vdW-DF2 run on K₂Ni₃Se₄(010) (Fddd), film 10.4 angstroms in thickness finished: workfunction = 4.42 eV
HSE06 run on YPd₃Au₄(010) (Immm), film 10.3 angstroms in thickness finished: workfunction = 4.32 eV
HSE06 run on TiNbMo₄(100) (Cmmm), film 8.9 angstroms in thickness finished: workfunction = 4.47 eV
HISS run on Fe₃Al₂Si(101̄0) (P6₃/mmc), film 12.4 angstroms in thickness finished: workfunction = 4.33 eV